[r2SCAN+rVV10] epsilon-FeSi in P213 (remark: the magnetic order is undecided): largest atomic moment = 1.48 μB, magnetisation = 0.00 T, size of the spin polarisation at Fermi level = 0.00 %, lead of parallel spins over the best other order = -1 meV per magnetic atom; vs lab value: FeSi (phase not stated): saturation moment per atom 0.1 μB (5 K, disordered alloy, per Fe atom, magnetisation measurements)